1. single Au adatom on 1.5% biaxially tensile-strained Ir(111): r²SCAN+rVV10 distance to the nearest Ir atom (at its lowest site) 2.68 Å, height above the clean surface's outermost atom (at its lowest site) 2.13 Å, Bader charge (at its lowest site) -0.08 e, magnitude of its Hirshfeld spin moment (at its lowest site) 0.00 μB